DFT (r2SCAN) predicts that a Zn atom (bonded to 5 O; 3.93 Å from the defect) at an O vacancy (charge +2; the missing O was bonded to 3 In and 1 Zn; nearest metals In at 2.2 Å, In at 2.4 Å, In at 2.4 Å, Zn at 2.9 Å and Ga at 3.5 Å) in amorphous In-Ga-Zn-O (In:Ga:Zn = 2:1:1) (remark: such values missed their lab check; a learned potential made the glass; includes a lasting rearrangement of the glass) has a ⁶⁷Zn quadrupole coupling C_Q (eQV_zz/h) of -16.6 MHz and an electric-field-gradient (EFG) asymmetry η of 0.88.
PBE0-D3(BJ)//ωB97X-D3(BJ) predicts that the gas-phase dissociative ionization e⁻ + P(NEtMe)2(OH) → P(NEtMe)(OH)⁺ + NEtMe + 2 e⁻ (remark: not checked against measurements) has a minimum energy thermochemically required for the reaction at 0 K of 8.82 eV.